Calculated properties

compound; space group; case; method; remark; defect formation energy [eV]
ordered Sn₀.₂₅Si₀.₂₅Ge₀.₅; R3m, rhombohedral; neutral native Ge interstitial, vs. pure elements, 28 atoms/cell; DFT (PBEsol); -; 2.20
ZnS (zinc monosulfide); Cm, monoclinic; neutral S-site vacancy (site 5 of 5), S-rich environment, 30 atoms per supercell; DFT (PBEsol); -; 3.66
ZrTiH2; Pmmm; neutral H interstitial, 32-atom cell, from the pure elements; SevenNet-l3i5 (machine-learned potential); -; -0.68
Ga₂AlN₃; P3m1, trigonal; neutral Ga-site vacancy (site 1 of 4), vs. pure elements, 48 atoms/cell; PBEsol+D3(BJ); doubtful: it includes the strain energy of another functional's geometry; 7.87